First-principles data

At the r2SCAN+rVV10 level, the ligand transfer F* + NbCl5 → Cl* + NbFCl4, which hands Cl to a top Al atom (originally bonded to 2 O and 2 F) on a-Al<sub>2</sub>O<sub>3</sub> surface, F surface density 7.2 nm⁻² (1.11 nm² cell) (remark: one patch of a glass that a learned potential made; the surface is metastable, as it has a lower form) shows a new chlorine–aluminum bond length in the product of 2.08 angstrom.